DFT results

* CdLa2MnO6 (R-3): PBEsol+SOC total magnetic moment per atom 0.30 μB/atom
* CoPt2W (P4/mmm, No. 123): AM05+SOC (remark: not the ground state) total magnetic moment per atom 0.07 μB/atom
* Fe2Pd5Pt2 (C2/m, No. 12), magnetic moments reversed on every other (010) plane: PBEsol total magnetic moment per atom 0.00 μB/atom
* rutile-type F2Ni: MS-B86bl (remark: not the ground state) total magnetic moment per atom 0.67 μB/atom